compound	case	method	Zr-O distance (bond to the leaving group) [Å]
first intermediate along the aqueous pathway in which H2O2, its O-O bond kept, cleaves the Zr-O bond of Zr(OH)F2-OZr(OH)3 (ZrO2 cluster)	3 further explicit waters, etchant at 1 mol/L, a path on which the metal first binds the new group; at this point: with the bond whole and a new group other than water on the metal	B3LYP-D4/C-PCM	1.947